DFT results

| Crystal | Space group | System | Method | Remark | Result |
|---|---|---|---|---|---|
| Ti2RuZn | P4/mmm | +2% uniaxial strain parallel to [001] | GGA-PBEsol | without LO-TO splitting | maximum zone-center phonon frequency (no LO-TO splitting) 303 cm^-1 |
| Ta2RhNiCu2Al2 | P-4m2 | - | GGA-PBEsol | - | formation enthalpy -0.35 eV per atom |
| Hg3STeSe | Cc | - | GGA-PBEsol | - | bulk modulus B0 50 GPa |
| CuNiGe3O8 | Cm | -1.5% (100) biaxial strain | r²SCAN | doubtful: two programs disagree under PBEsol | magnetic moment 0.23 μB/atom |
| ReNbB2 | Amm2 | - | HSEsol | - | calculated band gap Eg 0.00 eV |
| ZrV4Mo | F-43m | - | GGA-PBEsol | - | arithmetic mean of the Voigt and Reuss shear moduli 26.71 GPa; E_VRH 76.53 GPa; C11 213.5 GPa; C12 177.0 GPa; C44 34.48 GPa; Poisson's ratio (Hill) 0.433 |
| iron digermanide | I4/mcm | under 3 GPa | HSE | doubtful; without LO-TO splitting | maximum zone-center phonon frequency (no LO-TO splitting) 304 cm^-1 |
| Cs3RbAu2AsP | Pm | on the lattice of Cs3KAu2AsP | GGA-PBEsol | - | lowest optical-branch frequency at the BZ center (negative for an imaginary mode) 36.66 cm^-1 |